Calculated properties

r2SCAN run on cubic Sc2O3 (Ia-3), interstitial Ti (remark: this charge state isn't settled) finished: Bader charge on Ti for defect charge state q = +1 = 1.24 e